Calculated properties

rev-vdW-DF2//r2SCAN+rVV10 predicts that the reaction O-H* + Ru(chd)(CO)3 → O-Ru(CO)3(chd·H)* (Ru(chd)(CO)3 = tricarbonyl(1,3-cyclohexadiene)ruthenium) on a-MoO3 surface (4.1 OH nm⁻²) representing the native oxide of molybdenum (1.46 nm² periodic slab model) (remark: r2SCAN+rVV10 missed its lab check on barriers; an electron probably moves on adsorption; one patch of a glass that a learned potential made) has a surface reaction barrier starting from the adsorbed state of 0.97 eV. rev-vdW-DF2 gives an interstitial atom of Cu sitting inside the free-standing InSe monolayer (remark: depends on the cell's size; the same atoms are lower as another defect; its spin or shape changed in this method; not checked against measurements) a neutral-state formation energy with face-centred cubic copper as the reference phase of 1.46 eV. RPBE//rev-vdW-DF2 gives the reaction Ni(CH2CHCH2)(Cp)* → Ni(cyclo[CCHCHCHCH])(CH2CHCH2)* + H* on Si-terminated NiSi2(111) precovered with 5.2 I per nm² (1.15 nm² cell) (remark: the surface itself rearranges; DFT didn't follow the whole path; the reactant is unbound in this method, so this means little) an activation barrier relative to the adsorbed reactant of 3.27 eV. HSE06 on r2SCAN geometries gives an O atom (bonded to 2 Ga and 1 Zn at 1.83 to 2.01 Å) in non-crystalline In–Ga–Zn oxide with [In]:[Ga]:[Zn] = 1:4:1 (quenched sample no. 2, free of defects) (remark: such values missed their lab check; a learned potential made the glass; the sign means little, as η is near 1) a ¹⁷O quadrupolar coupling constant C_Q of -3.81 MHz.